{"formula": "tetragonal NbTi₁₅O₃₂", "sg": "No. 115", "xc": "r2SCAN+U", "field gradient Vzz (Nb) [×10²¹ V/m²]": 3.41, "field gradient's asymmetry (Nb)": 0.00, "quadrupole coupling size (Nb) [MHz]": 26.4, "highest NQR line (Nb) [MHz]": 4.39}
{"formula": "LaPt2AuSi", "sg": "P4/nmm", "xc": "r²SCAN", "field gradient Vzz (La) [×10²¹ V/m²]": 3.02, "field gradient's asymmetry (La)": 0.00, "quadrupole coupling size (La) [MHz]": 15.0, "highest NQR line (La) [MHz]": 3.22, "field gradient Vzz (Si) [×10²¹ V/m²]": -1.60, "field gradient's asymmetry (Si)": 0.00}